Simulation summary

r2SCAN predicts that LiLa2SbO6 (P21/c) has a u_rms(Li) along a at 298 K of 0.131 Å, an RMS atomic displacement (Li, b axis, 298 K) of 0.133 Å, an rms displacement of Li along c at 298 K of 0.122 Å, a u_rms(La) along a at 298 K of 0.076 Å, an RMS atomic displacement (La, b axis, 298 K) of 0.079 Å and an rms displacement of La along c at 298 K of 0.075 Å.
r2SCAN gives Cu2MnSiS4 (No. 31) a u_rms(Si) along a at 298 K of 0.087 Å, an RMS atomic displacement (Si, b axis, 298 K) of 0.087 Å, an rms displacement of Si along c at 298 K of 0.085 Å, a u_rms(S) along a at 298 K of 0.096 Å, an RMS atomic displacement (S, b axis, 298 K) of 0.096 Å and an rms displacement of S along c at 298 K of 0.093 Å.
r2SCAN gives BaLa(BO3)2 (C2/c) a u_rms(B) along a at 298 K of 0.101 Å, an RMS atomic displacement (B, b axis, 298 K) of 0.101 Å, an rms displacement of B along c at 298 K of 0.103 Å, a u_rms(O) along a at 298 K of 0.134 Å, an RMS atomic displacement (O, b axis, 298 K) of 0.119 Å and an rms displacement of O along c at 298 K of 0.134 Å.
r2SCAN gives Cu3InO6 (No. 65) a u_rms(O) along a at 298 K of 0.070 Å, an RMS atomic displacement (O, b axis, 298 K) of 0.071 Å and an rms displacement of O along c at 298 K of 0.078 Å.
r²SCAN+rVV10 gives Ba3SeS2 (Immm) a u_rms(S) along a at 298 K of 0.106 Å, an RMS atomic displacement (S, b axis, 298 K) of 0.110 Å and an rms displacement of S along c at 298 K of 0.107 Å.
r²SCAN+rVV10 predicts that MgZnSe2 (Cm) has a u_rms(Se) along a at 298 K of 0.109 Å, an RMS atomic displacement (Se, b axis, 298 K) of 0.108 Å and an rms displacement of Se along c at 298 K of 0.107 Å.
r2SCAN predicts that FeU2S5 (C2/c) has a u_rms(Fe) along a at 298 K of 0.104 Å, an RMS atomic displacement (Fe, b axis, 298 K) of 0.100 Å, an rms displacement of Fe along c at 298 K of 0.108 Å, a u_rms(U) along a at 298 K of 0.083 Å, an RMS atomic displacement (U, b axis, 298 K) of 0.086 Å and an rms displacement of U along c at 298 K of 0.076 Å.
r2SCAN gives RbV5S8 (Cm) a u_rms(Rb) along a at 298 K of 0.134 Å, an RMS atomic displacement (Rb, b axis, 298 K) of 0.109 Å, an rms displacement of Rb along c at 298 K of 0.129 Å, a u_rms(V) along a at 298 K of 0.084 Å, an RMS atomic displacement (V, b axis, 298 K) of 0.080 Å and an rms displacement of V along c at 298 K of 0.083 Å.